DFT results

When the reaction O-H* + RuO4 → O-RuO3(OH)* at a full inhibitor layer of butanoic acid (bound by nPrCOOH + OH* → C4H7O2* + H2O; 3.4 per nm²) on amorphous SiO2 with 4.1 OH/nm² (1.45 nm² cell) is calculated with r²SCAN+rVV10 (remark: an unconfirmed saddle; one patch of a glass that a learned potential made; the slab has a lower form), the Bader charge of the reacting H atom at the transition state is 0.65 e and the Bader charge of the reacting Ru atom at the transition state is 2.42 e.

When the reaction N-H* + MoCl5 → N-MoCl4* + HCl at a full inhibitor layer of pinacolborane (bound by HBpin + H* → BC6H12O2* + H2; 1.7 per nm²), less one molecule per cell, on amorphous Si3N4 with surface densities of 4.3 NH2 and 4.3 NH per nm² (1.16 nm² cell) is calculated with r²SCAN+rVV10 (remark: one patch of a glass that a learned potential made; the slab has a lower form), the Bader charge of the reacting H atom at the transition state is 0.46 e, the Bader charge of the reacting Mo atom at the transition state is 2.12 e and the Bader charge of the reacting Cl atom at the transition state is -0.69 e.

We ran r²SCAN+rVV10 on the reaction O-H* + ZrCp(NMe2)3 → O-Zr(C5H5)(NMe2)2* + HNMe2 (first ligand exchange) on amorphous HfO2 with 6.7 OH per nm² (1.19 nm² cell) (remark: one patch of a glass that a learned potential made) and found that its Bader charge of the reacting H atom at the transition state is 0.56 e, its Bader charge of the reacting Zr atom at the transition state is 2.37 e and its Bader charge of the reacting N atom at the transition state is -1.20 e.